Calculated properties

Task: estimate the DFT (PBEsol) result for Ti5MnRh4 (P4/mmm).
Answer: electronic density of states near the Fermi level (within about 0.2 eV) 0.749 states/eV per atom, G_VRH 65.79 GPa, modulus of elasticity (Hill average) 178.4 GPa, elastic modulus C11 320.8 GPa, elastic modulus C12 129.1 GPa and elastic modulus C13 165.8 GPa

Q: What does DFT (PBEsol) give for a (010)-oriented surface of Sc3RhCo2Ge3 (Amm2) (22.1 Å film)?
A: The electronic density of states near the Fermi level (within about 0.2 eV) is 0.671 states/eV per atom.

Q: What does r²SCAN+D3(BJ)-ATM+SOC give for W5RuIr4 (P4/mmm)?
A: The electronic density of states near the Fermi level (within about 0.2 eV) is 0.552 states/eV per atom.

Task: estimate the HSE06 hybrid DFT result for a (111) film of tantalum dihydride (TaH2) (about 10 Å thick, with N for the outermost H) (remark: doubtful: the average over energy may be far from the value at the Fermi level itself, and can even change the other way).
Answer: electronic density of states near the Fermi level (within about 0.2 eV) 0.355 states/eV per atom